r2SCAN meta-GGA predicts that HfCr4Ga3 (P4/mmm) has a calculated energy gap of 0.00 eV.
optPBE-vdW gives Na2OsCl6 (R-3) (-1% (0001) biaxial strain) a net spin moment of 0.22 Bohr magnetons per atom.
r2SCAN meta-GGA gives CoNiAgCu (Pmm2) (+0.5% uniaxial strain along [001]) a volume of 12.7 Å³/atom.
DFT (PBEsol) gives Pb3SnMgTe5 (R3m) a heat of formation of -0.43 eV per atom.
HSE06 hybrid DFT predicts that A15 Zr3Au (+3% (111) biaxial strain) has a density of states within about 0.2 eV of the Fermi energy of 0.606 states/eV per atom.
DFT-LDA gives Heusler MnCo2Si (Fm-3m) (+2% biaxial strain in the (111) plane, other dimensions held) (remark: doubtful: the smearing may have much effect on the result) a net spin moment of 1.25 Bohr magnetons per atom. When unstrained MnCo2Si (L2_1 Heusler, Fm-3m) is measured, the saturation moment per atom is 1.23 μB.
r2SCAN meta-GGA predicts that Ag4Cl2IBr (Aem2) (remark: doubtful) has a hole effective mass mh* harmonically averaged over directions of 0.753 mₑ.
r2SCAN meta-GGA gives LiScTaCoCu2Al3 (Pm) ((001) biaxial strain, ε∥ = +1.6%, ε⊥ = 0) a density of states within about 0.2 eV of the Fermi energy of 0.660 states/eV per atom, an energy difference ΔE with respect to the unstrained lattice of 5.356 meV atom⁻¹ and an average in-plane normal stress (+ tensile, − compressive) of 3.379 GPa.